Computed values

At the GFN1-xTB (tight binding) level, a niobium atom occupying a zirconium lattice site (Nb(Zr)) (site 2 of 2) in Zr2WMoS8 (Pm, No. 6) (1 in 8) shows a density of states within about 0.4 eV of the Fermi level of 0.550 states/eV per atom.